First-principles data

## rhombohedral Ca2Ir3Si (space group No. 166)
PBEsol results
B0: 162 GPa